Simulation summary

According to HSE06, InGa2BSb4 (R3m) (under 2 GPa) has an average DOS within approximately ±0.2 eV of the Fermi level of 0.034 states/eV per atom.